SiH3Cl/RhSi(011) (MnP-type, b < a < c setting, Si-terminated) with 20.2 Rh/nm² preadsorbed, surface cell area 1.58 nm² by rev-vdW-DF2 (remark: this method missed its lab check on clean surfaces; an adsorbed state may be short-lived; it may split as it lands) -> adsorption energy (negative if bound) -0.67 eV
Al(CH3CH(CH2)CH3)3 adsorbed on Al-terminated RuAl(100) precovered with 1.9 acac per nm², 1.61 nm² cell, acac: acetylacetonate by r²SCAN+rVV10//rev-vdW-DF2 (remark: the same calculation in rev-vdW-DF2 missed its lab check on clean surfaces) -> adsorption energy (negative if bound) -1.74 eV
TaF5/Si-terminated TaSi2(10-12) with an Ta precoverage of 17.7 nm⁻², surface cell area 1.53 nm² by RPBE//rev-vdW-DF2 (remark: the same calculation in rev-vdW-DF2 missed its lab check on clean surfaces; an adsorbed state may be short-lived; the layer has a lower arrangement that the search missed) -> adsorption energy (negative if bound) -3.52 eV, change in adsorption energy from the clean surface (positive if weaker) -3.58 eV
NH2 on GaN(0001) carrying Cl at a 3:4 ratio to the top Ga atoms, associative (non-dissociative) adsorption at 0.95 nm⁻² by ωB97M-V//r²SCAN+rVV10 (remark: not checked against measurements; distant slab atoms move, so it may depend on the cell's size; the slab has an unscreened polarization field) -> adsorption energy (negative if bound) -1.51 eV
CH3CH(CH3)OH adsorbed on Mo(110) with a precoverage of 2.7 CH2CHCH2 nm⁻², surface cell area 1.12 nm² by optB88-vdW//rev-vdW-DF2 (remark: the same calculation in rev-vdW-DF2 missed its lab check on clean surfaces) -> adsorption energy (negative if bound) -0.82 eV, change in adsorption energy from the clean surface (positive if weaker) 0.26 eV
NH2 on clean amorphous Al2O3, associative (non-dissociative) adsorption at 0.90 nm⁻² by ωB97M-V//r²SCAN+rVV10 (remark: not checked against measurements; one small patch, and a learned potential made the glass) -> adsorption energy (negative if bound) -1.41 eV
CH3CH2OH adsorbed on Rh(111) precovered with 1.3 hfac per nm², 1.57 nm² cell, hfac: hexafluoroacetylacetonate by RPBE//rev-vdW-DF2 (remark: the same calculation in rev-vdW-DF2 missed its lab check on clean surfaces) -> adsorption energy (negative if bound) -0.18 eV
SiCl4* on Co/Si-terminated CoSi(100) with Si* preadsorbed at 13.7 nm⁻², surface cell area 1.17 nm² by r²SCAN+rVV10//rev-vdW-DF2 (remark: the same calculation in rev-vdW-DF2 missed its lab check on clean surfaces; the slab's lower magnetic state isn't used) -> adsorption energy (negative if bound) -0.45 eV
Cl(ads) on Ru(0001) predosed with Cl to 5.9 atoms per nm², surface cell area 1.02 nm² by rev-vdW-DF2 (remark: this method missed its lab check on clean surfaces) -> adsorption energy (negative if bound) -3.38 eV, change in adsorption energy from the clean surface (positive if weaker) 0.65 eV
AlF(N(CH3)2)2(ads) on Al-terminated ZrAl3(110) in the D0₂₃ structure by optB88-vdW//rev-vdW-DF2 (remark: the same calculation in rev-vdW-DF2 missed its lab check) -> adsorption energy (negative if bound) -3.11 eV, formation energy (against Al(s), CH4(g), NH3(g), HF(g) and H2(g)) -1.48 eV
NH3 adsorbed on Ir(111) precovered with 1.9 (Cp) per nm², 1.61 nm² cell by rev-vdW-DF2 (remark: this method missed its lab check on clean surfaces; the layer has a lower arrangement that the search missed) -> adsorption energy (negative if bound) -0.97 eV
Zr(NEtMe)4 adsorbed on fluorinated bixbyite In2O3(111), with 3.4 bridging F per nm², associative (non-dissociative) adsorption at 0.56 nm⁻² by r²SCAN+rVV10 (remark: not checked against measurements; a bond of the surface opens) -> adsorption energy (negative if bound) -2.89 eV
NH2 on unpassivated TaC(100), associative (non-dissociative) adsorption at 0.78 nm⁻² by vdW-DF2 (remark: the same calculation in r2SCAN+rVV10 missed its lab check) -> adsorption energy (negative if bound) -3.01 eV
RhCl3 adsorbed on Al/Rh-terminated RhAl(110) precovered with 11.9 H per nm², 1.01 nm² cell by r²SCAN+rVV10//rev-vdW-DF2 (remark: the same calculation in rev-vdW-DF2 missed its lab check on clean surfaces; it may split as it lands) -> adsorption energy (negative if bound) -4.71 eV
ClF3 on hydroxylated β-Ga2O3(010) (5.8 terminal and 5.8 bridging OH per nm²), associative (non-dissociative) adsorption at 0.73 nm⁻² by ωB97M-V//r²SCAN+rVV10 (remark: not checked against measurements; partly dissociated, with a bond stretched by over 18%; at best metastable, as a reacted form is lower in r2SCAN+rVV10) -> adsorption energy (negative if bound) -0.92 eV
Al(CH3)2Cl on Al/Ir-terminated IrAl(110) with 7.8 preadsorbed CH3 per nm², surface cell area 1.02 nm² by r²SCAN+rVV10//rev-vdW-DF2 (remark: the same calculation in rev-vdW-DF2 missed its lab check on clean surfaces) -> adsorption energy (negative if bound) -0.76 eV
SiH(NMe2)3 adsorbed on aminated monoclinic HfO2(001), with 3.8 bridging NH2 and 3.8 bridging OH per nm², coverage 0.95 per nm², intact by rev-vdW-DF2//r²SCAN+rVV10 (remark: not checked against measurements; the surface is metastable, as it has a lower form) -> adsorption energy (negative if bound) -0.70 eV
AlMe2(OiPr) adsorbed on fluorinated anatase TiO2(101), with 5.2 terminal F and 5.2 bridging F per nm², associative (non-dissociative) adsorption at 0.86 nm⁻² by ωB97M-V//r²SCAN+rVV10 (remark: not checked against measurements; counts from the monomer, though the vapour can be largely dimers) -> adsorption energy (negative if bound) -1.60 eV
SiMe3Cl adsorbed on bare WC(0001), ending in W, coverage 1.14 per nm², intact by vdW-DF2 (remark: the same calculation in r2SCAN+rVV10 missed its lab check; at best metastable, as a reacted form is lower in r2SCAN+rVV10) -> adsorption energy (negative if bound) -0.45 eV
SiH3F on Si-terminated ZrSi2(021) (cell axes c < a < b) by optB88-vdW//rev-vdW-DF2 (remark: the same calculation in rev-vdW-DF2 missed its lab check) -> adsorption energy (negative if bound) -0.49 eV, formation energy (against HF(g), SiH4(g) and H2(g)) -1.66 eV
SiMe3Cl adsorbed on fluorinated bixbyite Y2O3(111), with 9.3 F per nm², associative (non-dissociative) adsorption at 0.52 nm⁻² by rev-vdW-DF2//r²SCAN+rVV10 (remark: not checked against measurements; one of several forms of this termination; at best metastable, as a reacted form is lower in r2SCAN+rVV10) -> adsorption energy (negative if bound) -0.51 eV
BCl3 adsorbed on an α-cristobalite SiO2(101) slab carrying 4.9 NH2 per nm², associative (non-dissociative) adsorption at 0.61 nm⁻² by HSE06-D3//r²SCAN+rVV10 (remark: not checked against measurements; the surface is metastable, as it has a lower form) -> adsorption energy (negative if bound) -1.73 eV
SiH3N(CH3)2* on Si-terminated tetragonal MoSi2(112) with Br* preadsorbed at 6.5 nm⁻², surface cell area 1.24 nm² by rev-vdW-DF2 (remark: this method missed its lab check on clean surfaces; the surface itself rearranges; the layer rearranges into a higher form than its reference, and a lower one may exist; the layer has a lower arrangement that the search missed) -> adsorption energy (negative if bound) -0.46 eV, change in adsorption energy from the clean surface (positive if weaker) 0.82 eV
trimethylsilane (3MS) adsorbed on clean nickel(111), associative (non-dissociative) adsorption at 1.20 nm⁻² by rev-vdW-DF2 (remark: the same calculation in r2SCAN+rVV10 missed its lab check; at best metastable, as a reacted form is lower in r2SCAN+rVV10) -> adsorption energy (negative if bound) -0.41 eV